## Ir_1 on Co(10-10)
transition-state theory on r2SCAN+rVV10 with RPBE's prefactor results
remark: this method missed its lab check on barriers; the search for paths was incomplete
rate constant k_hop(25 °C) per path, easiest direction: 1e+10 s⁻¹
rate constant k_hop(100 °C) per path, easiest direction: 3e+10 s⁻¹
rate constant k_hop(250 °C) per path, easiest direction: 1e+11 s⁻¹

## Mo at the grain boundary of a Σ3 (112)[1-10] symmetric tilt bicrystal of fcc Ir, occupying Ir lattice sites, 2.76 solutes per nm²
LAK + Landauer transport results
remark: the same calculation in r2SCAN missed its lab check on pure metals' clean boundaries; the solute hardly binds there; the solute's site lies off the boundary plane; may not be converged
segregation-induced change in GB specific resistance: 0.075 fΩ m²
specific resistance: 0.678 fΩ m²
electron reflection coefficient R (mean): 57.2 %
conductance per area from the Landauer formula: 0.8436 ×10¹⁵ S/m²